Computed values

CaFeO₃ (Pnma, orthorhombic) (double counting: following, kelvin: 600) was studied in PBEsol+DMFT at 600 K, paramagnetic, where its energy gap from paramagnetic DMFT equals 0.4 eV, its largest persistent on-site moment along one axis in the paramagnetic DMFT solution equals 4.21 Bohr magnetons and its maximum root-mean-square z component of the instantaneous local moment in DMFT equals 4.30 Bohr magnetons.
Gd₃Ag₄Cd₂ (Amm2, orthorhombic) was studied in DFT-r2SCAN, where its enthalpy of formation equals -0.29 eV per atom.
a Fe₁₃Ge₂(011) slab (P1̄, triclinic) was studied in DFT-PBEsol, where its surface formation energy equals 2.48 J/m².
Within DFT-r2SCAN, a CaCo₂Ge₂(116) slab (I4/mmm, tetragonal) is found to have a surface formation energy of 1.26 J/m².
a wurtzite HgS(101̄0) slab (P6₃mc, hexagonal) was studied in r2SCAN+rVV10, where its surface formation energy equals 0.33 J/m².
Within r2SCAN+rVV10, spinel ZnGa₂O₄ (Fd3̄m, cubic) is found to have a cell volume per atom of 10.2 Å³/atom.
Li₂Mg₃Si₂ (R3̄m, rhombohedral) was studied in DFT-r2SCAN, where its net spin moment equals 0.00 Bohr magnetons per atom.
B2 ScPt (Pm3̄m, cubic) was studied in DFT-r2SCAN, where its computed energy gap equals 0.00 eV. When it is measured, the band gap is 0 eV (CsCl type, a metal, no gap).
CuMg₂InS₄ (I4̄2m, tetragonal) was studied in r2SCAN+rVV10, where its bulk modulus B equals 68 GPa.
SnV₆O₁₂ (P1̄, triclinic) was studied in r2SCAN+U, where its enthalpy of formation equals -2.36 eV per atom.
a Ta₄BeB₃(102) slab (Amm2, orthorhombic) was studied in DFT-r2SCAN, where its surface formation energy equals 3.72 J/m².
anti-K2NiF4-type Ca₄Bi₂O was studied in r2SCAN+rVV10, where its computed minimum direct band gap equals 1.45 eV.